First-principles data

Experiment gives Sn3N4 (γ, spinel, Fd-3m) a bulk modulus of 149 GPa (equation of state). At the PET-MAD-S 1.6 (machine-learned potential) level, Sn3N4 [P31c] shows a bulk modulus B0 of 119 GPa.

At the PET-OMat-S (machine-learned potential) level, TiZrVN3 [P3m1] shows a bulk modulus B0 of 245 GPa.